DFT results

MgCoP (space group #62) / r²SCAN / NN Co–P separation: 2.25 Å / NN Mg–P separation: 2.63 Å
Cs2SrHgF6 (space group #225) / r²SCAN / NN Hg–F separation: 2.30 Å / NN Sr–F separation: 2.37 Å / NN Cs–F separation: 3.30 Å